First-principles data

With r²SCAN, we obtain for W2As3 [P2_1/m, no. 11] an ε_2 at 0.5 eV excluding the intraband (Drude) term of 38, an ε_2 at 0.75 eV excluding the intraband (Drude) term of 38, an ε_2 at 1 eV excluding the intraband (Drude) term of 28, an ε_2 at 1.25 eV excluding the intraband (Drude) term of 22, an ε_2 at 1.5 eV excluding the intraband (Drude) term of 17 and an ε_2 at 2 eV excluding the intraband (Drude) term of 17. With r²SCAN, we obtain for Ti2FeRu [Fm-3m] a ⟨V_Bader⟩(Ti) of 9.3 Å^3, a ⟨V_Bader⟩(Fe) of 15.4 Å^3 and a ⟨V_Bader⟩(Ru) of 20.5 Å^3. With r²SCAN, we obtain for NaCdIn2(PO4)3 [C2/c] a band-gap shift per unit pressure of 56.8 meV/GPa, a theoretical slope of E_g versus the natural logarithm of volume of -5.04 eV and a bulk modulus −V(∂P/∂V) of 88.7 GPa. With r2SCAN shifted to the HSE06 gap + SOC, we obtain for KBiGeS3 [P2_1/m, no. 11] a n (λ = 589 nm, E at 36° to c) of 2.89, a refractive index for 589 nm light polarised at an angle of 53° to the a-axis of 3.45 and a refractive index along the b axis at 589 nm of 4.44. With r2SCAN + SOC, we obtain for BaCdGaF7 [C2/c, no. 15] a valence-band spin splitting of 0.00 meV, a spin-splitting coefficient α_VB of 0.00 eV Å, a spin splitting of the conduction band of 0.00 meV and a spin-splitting coefficient α_CB of 0.00 eV Å. With r2SCAN shifted to the HSE06 gap, we obtain for Cs4LiNp3O12 [Immm, no. 71] a photon energy hν at the 1 per micron onset of direct absorption of 3.72 eV, a theoretical excess of the optical onset over the energy gap of 0.93 eV, a photon energy hν at the 10 per micron onset of direct absorption of 4.50 eV, an α_direct at λ = 589 nm of 0.00 per μm and a limiting efficiency of a 0.5-micrometre-thick solar cell based on the direct absorption spectrum of 0.4 %. Calculations on Cr2MnAl [Immm, no. 71] with r²SCAN yield a shortest Cr–Mn distance of 2.58 Å and a shortest Mn–Al distance of 2.61 Å. Calculations on LaMg2TaN4 [Pmn2_1, no. 31] with r²SCAN yield a bulk modulus of 116 GPa. With r2SCAN + SOC, we obtain for CsTlHg2Se4 [I222, no. 23] a valence-band spin splitting of 66 meV, a spin splitting of the conduction band of 0.00 meV and a spin-splitting coefficient α_CB of 0.17 eV Å. With r²SCAN, we obtain for LiPd2Al4 [R-3m] an ε_2 at 3 eV excluding the intraband (Drude) term of 12 and an ε_2 at 5 eV excluding the intraband (Drude) term of 5.8. With r²SCAN, we obtain for Y3IrAg [Fmmm, no. 69] (remark: metallic, and in good metals electrons carry most of the heat) a K/G of 4.50, a longitudinal wave velocity of 3.48 km s⁻¹, a v_t of 1.44 km s⁻¹, a mean sound speed of 1.63 km s⁻¹, a θ_D of 167 K and a theoretical minimum κ_L of 0.42 W/(m K). With r²SCAN, we obtain for Sn2OClF [Cmme, no. 67] a ⟨V_Bader⟩(Sn) of 20.7 Å^3, a ⟨V_Bader⟩(O) of 13.6 Å^3, a ⟨V_Bader⟩(Cl) of 28.5 Å^3 and a ⟨V_Bader⟩(F) of 13.8 Å^3. With r²SCAN, we obtain for Sc4Ir7Si6 [Im-3m, no. 229] a Sc 3d projected DOS at the Fermi level (states/eV per Sc atom) of 0.44, an Ir 5d projected DOS at the Fermi level (states/eV per Ir atom) of 0.41 and a Si 3p projected DOS at the Fermi level (states/eV per Si atom) of 0.14. Calculations on Na2AgP2O7 [C2/c, no. 15] with HSE06 yield a maximum magnitude of the atomic-sphere moment μ(Ag) of 0.53 μ_B. Calculations on Zr2Cu2GeSiP2 [P-4m2, no. 115] with r²SCAN yield a shortest Cu–P distance of 2.41 Å, a shortest Ge–Si distance of 2.55 Å and a shortest Zr–P distance of 2.72 Å. With r²SCAN, we obtain for BaAu4As3 [P4/mmm] a N(E_F) of 0.27 per eV per atom. With r2SCAN+U, we obtain for Ca3CeTi4O12 [Pm, no. 6] a Ca 3d projected DOS at the Fermi level (states/eV per Ca atom) of 0.013, a Ce 5d projected DOS at the Fermi level (states/eV per Ce atom) of 0.025, a Ce 4f projected DOS at the Fermi level (states/eV per Ce atom) of 0.032, a Ti 3d projected DOS at the Fermi level (states/eV per Ti atom) of 0.68 and an O 2p projected DOS at the Fermi level (states/eV per O atom) of 0.020. Calculations on Sc6NiRh [I4/mmm, no. 139] with r²SCAN yield an intraband plasma frequency of 3.13 eV, a Fermi-surface rms average of v_F of 3.19 ×10⁵ m/s, an electrical resistivity times electron MFP of 17.6 ×10⁻¹⁶ Ω m², a min. plasma freq. of 2.41 eV, a maximum plasma energy ħω_p of 3.44 eV and a ρ × λ (best axis) of 15.3 ×10⁻¹⁶ Ω m². With r2SCAN+rVV10, we obtain for C7H4CuN4O3 [P-1, no. 2] a ⟨q_Bader⟩(Cu) of 1.31 e, a ⟨q_Bader⟩(C) of 0.74 e, a ⟨q_Bader⟩(O) of -1.22 e, a ⟨q_Bader⟩(N) of -1.35 e and a ⟨q_Bader⟩(H) of 0.64 e. With r²SCAN, we obtain for Mg4PdGa3 [P4/mmm] a bulk modulus of 64 GPa. Calculations on Mg9Ag11In4 [Cmmm] with r²SCAN yield an Ag 4d projected DOS at the Fermi level (states/eV per Ag atom) of 0.028, an In 5s projected DOS at the Fermi level (states/eV per In atom) of 0.083 and an In 5p projected DOS at the Fermi level (states/eV per In atom) of 0.35. Calculations on LaFeZn11 [C2/m, no. 12] with r²SCAN yield an intraband plasma frequency of 2.89 eV, a Fermi-surface rms average of v_F of 4.10 ×10⁵ m/s, an electrical resistivity times electron MFP of 27.4 ×10⁻¹⁶ Ω m², a min. plasma freq. of 2.35 eV, a maximum plasma energy ħω_p of 3.44 eV and a ρ × λ (best axis) of 21.4 ×10⁻¹⁶ Ω m². With r2SCAN+rVV10 shifted to the HSE06 gap, we obtain for PbLu2Te4 [P2/m, no. 10] a n (λ = 589 nm, E at 34° to c) of 3.49, a refractive index along the b axis at 589 nm of 3.58 and a refractive index for 589 nm light polarised at an angle of 16° to the a-axis of 3.66. Calculations on Y3PdAg2In3 [P-62m] with r²SCAN yield a perceptual lightness L* of 76, an a* of -3, a CIELAB b* of 5 and a CIELAB chroma C* of 6.